First-principles data

Compound; Space group; System; Theory; Remark; Result
zircon-type ZrSiO4; -; niobium dopant on a zirconium site; hybrid DFT (HSE06); this method missed its lab check on levels; emission linewidth at 300 K for hole capture by the 0 charge state 0.72 eV
MgZnSe2; P-4m2; Sn on Se's site, an ordered alloy; DD-RSH-CAM; -; photoluminescence linewidth at 300 K for recombination of a conduction-band electron with the defect in charge state +1 0.45 eV
YAl3N4 (yttrium aluminum nitride); No. 8; niobium dopant on an yttrium site, ordered phase of the alloy; hybrid DFT (HSE06); -; emission linewidth at 300 K for hole capture by the +1 charge state 0.61 eV
ordered Mg0.25Zn0.75Se; No. 215; nickel dopant on a zinc site, ordered phase of the alloy; hybrid DFT (HSE06); this method missed its lab check on levels; emission linewidth at 300 K for hole capture by the -1 charge state 0.28 eV
rhombohedral YOF; R-3m; vanadium (V, which isn't a vacancy) on Y's site; DD-RSH-CAM; this method missed its lab check on levels; photoluminescence linewidth at 300 K for recombination of a conduction-band electron with the defect in charge state +1 0.95 eV
rhombohedral BaTiO3; -; lithium at an interstitial site; DD-RSH-CAM; "a lower state may be missing; not converged with the cell's size; this method missed its lab check on levels"; emission linewidth at 300 K for hole capture by the 0 charge state 0.77 eV
ordered In0.25Al0.75P; No. 215; iridium dopant on an indium site, ordered phase of the alloy; DD-RSH-CAM; -; emission linewidth at 300 K for hole capture by the -1 charge state 0.29 eV
monoclinic As2Se3; No. 14; palladium dopant on an arsenic site, site 4e (3 × Se, mean bond length 2.42 Å); hybrid DFT (HSE06); -; emission linewidth at 300 K for hole capture by the -1 charge state 0.35 eV
B-Nb2O5; No. 15; strontium dopant on a niobium site; DD-RSH-CAM; -; photoluminescence linewidth at 300 K for recombination of a conduction-band electron with the defect in charge state 0 0.90 eV
Al4Sb3As; P-43m; Cr on Al's site, an ordered alloy; hybrid DFT (HSE06); this method missed its lab check on levels; photoluminescence linewidth at 300 K for recombination of a conduction-band electron with the defect in charge state 0 0.19 eV
ordered In0.5Al0.5P; No. 115; arsenic dopant on an indium site; hybrid DFT (HSE06); -; photoluminescence linewidth at 300 K for recombination of a conduction-band electron with the defect in charge state +1 0.27 eV
ordered Hf0.5Zr0.5O2; No. 65; cerium dopant on a zirconium site; DD-RSH-CAM; not checked against measurements; emission linewidth at 300 K for hole capture by the -1 charge state 0.81 eV
MgAl2O4 spinel; No. 227; strontium dopant on a magnesium site; DD-RSH-CAM; a charge may not be stable; photoluminescence linewidth at 300 K for recombination of a conduction-band electron with the defect in charge state +1 0.89 eV
cristobalite-like GeSe2; No. 122; nickel dopant on a germanium site; hybrid DFT (HSE06); this method missed its lab check on levels; photoluminescence linewidth at 300 K for recombination of a conduction-band electron with the defect in charge state -1 0.32 eV
rhombohedral LaAlO3; R-3c; Y on Al's site; hybrid DFT (HSE06); -; photoluminescence linewidth at 300 K for recombination of a conduction-band electron with the defect in charge state +1 0.74 eV
ordered Mg0.75Cd0.25Te; No. 215; gallium dopant on a magnesium site, ordered phase of the alloy; hybrid DFT (HSE06); "a charge may not be stable; this method missed its lab check on levels"; emission linewidth at 300 K for hole capture by the 0 charge state 0.36 eV
ordered In0.25Al0.75As; No. 215; bismuth dopant on an indium site, ordered phase of the alloy; hybrid DFT (HSE06); -; photoluminescence linewidth at 300 K for recombination of a conduction-band electron with the defect in charge state +1 0.21 eV
AlN (aluminum nitride); -; boron dopant on an aluminum site; DD-RSH-CAM; -; photoluminescence linewidth at 300 K for recombination of a conduction-band electron with the defect in charge state +1 0.77 eV
ordered ZnSe0.25S0.75; No. 215; tungsten dopant on a zinc site, ordered phase of the alloy; DD-RSH-CAM; -; photoluminescence linewidth at 300 K for recombination of a conduction-band electron with the defect in charge state +2 0.39 eV
cubic BAs; F-43m; interstitial Mn; DD-RSH-CAM; "a lower state may be missing; this method missed its lab check on levels"; photoluminescence linewidth at 300 K for recombination of a conduction-band electron with the defect in charge state +2 0.19 eV
luzonite Ga0.75Al0.25As; -; copper dopant on a gallium site, ordered phase of the alloy; hybrid DFT (HSE06); "may be too deep; this method missed its lab check on levels"; photoluminescence linewidth at 300 K for recombination of a conduction-band electron with the defect in charge state -1 0.23 eV
zinc-blende ZnS; -; ruthenium dopant on a zinc site; DD-RSH-CAM; -; emission linewidth at 300 K for hole capture by the -1 charge state 0.28 eV
Aurivillius-phase SrBi2Ta2O9; No. 36; iridium dopant on a bismuth site; hybrid DFT (HSE06); -; photoluminescence linewidth at 300 K for recombination of a conduction-band electron with the defect in charge state +1 0.62 eV
ordered Ga0.75Al0.25P; No. 215; lithium dopant on a gallium site, ordered phase of the alloy; DD-RSH-CAM; may be too deep; photoluminescence linewidth at 300 K for recombination of a conduction-band electron with the defect in charge state -1 0.35 eV
alpha-As2Te3; C2/m; Ti on As's site, on the 4i site with 6 Te neighbours at a mean 2.87 Å; hybrid DFT (HSE06); this method missed its lab check on levels; photoluminescence linewidth at 300 K for recombination of a conduction-band electron with the defect in charge state +1 0.23 eV